DFT results

formula, space group, case, method, remark, result
"substrate-free Hf0.5Zr0.5O2 film 6 cation layers thick, cut parallel to the (001) plane of the tetragonal P42/nmc crystal", -, "3.6 x 3.6 x 5.2 Å reference cell for hkl, interleaved Hf and Zr planes, top and bottom surfaces each with 1 HF adsorbed per 26 Å² cell", r2SCAN+rVV10, "not checked against measurements; the film left that phase as it relaxed, and what it became depends on the search", "effective coordination number in cation layer 1 from the surface, averaged over both faces 6.2; effective coordination number in cation layer 2 from the surface, averaged over both faces 6.6; effective coordination number in cation layer 3 from the surface, averaged over both faces 6.7"
dissociation of gaseous Ga(OH)3 into Ga(OH)2 and OH, -, -, CCSD(T)//ωB97X-D3(BJ), not checked against measurements, "bond strength (BDE, 0 K) 4.46 eV"
vapor-phase conversion of TiBr4 and Al(CH3)3 into Ti(CH3)Br3 and Al(CH3)2Br by exchange of ligands, -, -, CCSD(T)//ωB97X-D3(BJ), not checked against measurements, enthalpy of reaction at 298 K -10.6 kJ mol⁻¹
CoSi2 (cobalt disilicide), No. 225, gallium on the cobalt site (Ga_Co), RPBE + defect scattering theory, not checked against measurements, dilute-limit defect resistivity per at.% 3.92 μΩ cm per at.%
rock-salt TiC, Fm-3m, "H migration by the interstitial mechanism, path: the lowest for long-range travel", PBEsol, a doubtful electronic state; not checked against measurements, "activation energy for migration under hydrostatic strain, volume change -1.5% 0.334 eV; activation energy for migration under hydrostatic strain, volume change +1.5% 0.384 eV; hopping barrier for (001) biaxial strain of -2% 0.307 eV; hopping barrier for (001) biaxial strain of +2% 0.411 eV; migration energy at -1% strain under uniaxial stress along [100] 0.348 eV; migration energy at +1% strain under uniaxial stress along [100] 0.370 eV"
α-cristobalite SiO2(101) with 4.9 single silanols per nm², -, "N atom (in C4H13N2Sn; bonded to 2 C and Sn; accepting an H bond from O; one of 2 alike) of the adsorbed product of the step O-Sn(NMe2)3* → O-SnH(NMe2)2* + MeN=CH2 (earlier: Sn(NMe2)4 binds at O-H and loses NMe2 as HNMe2), coverage 0.61 per nm²", HSE06 ΔSCF on r2SCAN+rVV10 geometries, not checked against measurements; the product may have lower forms, ΔEB(N 1s) vs. gas-phase Sn[N(CH3)2]4 (N bonded to 2 C and Sn) 1.14 eV
antipolar orthorhombic (Pbca) ZrO2 with Sc on 6.25% of the cation sites and compensating vacancies on 1.56% of the O sites, -, "clamped to the polar phase's (001) plane at +1% biaxial strain, in its own lowest orientation, one quasi-random Zr30Sc2O63 cell", r2SCAN+rVV10, -, unit-cell volume per cation site 33.94 Å3; average biaxial film stress σf (compressive negative) 2.9 GPa
the CsCl-type RuAl(110) / about 10 Å of melt-quenched Ta2N / CsCl-type RuAl(110) junction, -, "the lowest in energy of 3 small samples, listed from the bottom up, close-packed rows parallel", PBEsol + Landauer transport, the same calculation in r2SCAN missed its lab check on sharp joins of pure metals; a learned potential made the glass; the film has at least partly crystallized, "resistance–area product (RA) 4.14 fΩ m²; mean electron reflection probability 85.0 %; area-normalised Landauer conductance, G/A 0.2052 ×10¹⁵ S/m²"
the reaction AlH3F* + RuF4* → RuHF4* + AlH2F* on Ru(0001), -, -, harmonic transition-state theory on rev-vdW-DF2, "this method missed its lab check on barriers; only an estimate, as no saddle converged", "log10 of the forward reaction rate per site in s⁻¹ at unit coverages and 200 °C -5.6; log10 of the forward reaction rate per site in s⁻¹ at unit coverages and 300 °C -2.5; log10 of the forward reaction rate per site in s⁻¹ at unit coverages and 400 °C -0.4; log₁₀(k_−1/s⁻¹), reverse step, per site with θ = 1 for each reacting adsorbate, T = 300 °C 0.9"
free pair of neutral titanium and indium atoms, -, "lowest state found, E(AB) − E(A) − E(B)", scalar-relativistic Hartree-Fock, not checked against measurements, interaction energy at a separation of 0.6 Å 1033.7 eV; interaction energy at a separation of 0.7 Å 592.3 eV; interaction energy at a separation of 0.8 Å 360.3 eV; interaction energy at a separation of 0.9 Å 231.3 eV; interaction energy at a separation of 1 Å 153.9 eV; interaction energy at a separation of 1.1 Å 104.6 eV
gas-phase dissociative ionization e⁻ + Nb(NEt2)3 → Nb(NEt2)2 + NEt2⁺ (rearranged) + 2 e⁻, -, -, B2GP-PLYP-D3(BJ)//ωB97X-D3(BJ), not checked against measurements, 0 K thermochemical limit for the reaction 8.43 eV
H⁺-consuming complexation of aqueous [Ti(OH)4(H2O)2] by C2F3O2⁻ yielding [TiO(C2F3O2)(OH)(H2O)3] and H2O, -, "ligand, in any protonation state: trifluoroacetate", ωB97M-V/SMD//B3LYP-D4 with no outer waters and a literature proton hydration energy, "not checked against measurements, and ωB97M-V/SMD's mean absolute error on binding constants is 8.1 log units", log K at 25 °C 3.4; standard Gibbs energy of reaction (ΔrG°) at 25 °C -19.7 kJ mol⁻¹
gas-phase reaction InI3 → InI2 + I, -, -, r2SCAN-D4//PBE0-D3(BJ), not checked against measurements, enthalpy of bond dissociation at 298 K 237.5 kJ mol⁻¹
OH⁻-induced Ge–O bond breaking in the oxidized-SiGe model compound GeF3-OSiH3 in water, -, "explicit solvation by 3 further H2O, 1 mol dm⁻³ etchant, by an associative mechanism", PBE0-D3(BJ)/SMD//B3LYP-D4, this method missed its lab check, "relative Gibbs energy of TS4 (Ge-O bond breaking, 25 °C, separated reactants set to zero) -85.9 kJ mol⁻¹; ΔG of the product complex vs. separated reactants (25 °C) -105.7 kJ mol⁻¹"
planar-constrained hexagonal h-ZnO with 8.33% of the cations replaced by Li and 8.33% by In, -, "relaxed lattice parameters and positions (zero stress), one Zn40Li4In4O48 SQS, no configurational averaging", r2SCAN+rVV10, -, mean net Bader charge of Zn 1.31 e; mean net Bader charge of Li 0.90 e; mean net Bader charge of In 1.89 e; mean net Bader charge of O -1.32 e
Al2O3 (aluminium oxide), -, "struck O lattice atom, corundum phase, 190 atoms, 0 K, one run, recoil atom 4-fold coordinated by Al, initial kinetic energy 56.3 eV, directed at ≈3° to [10-10] and 39° to the vector toward a coordinating atom, along a line passing 0.2 Å from the O atom 2.9 Å in front", r2SCAN molecular dynamics, -, recoil atom kinetic energy after 312.95 fs 0.13 eV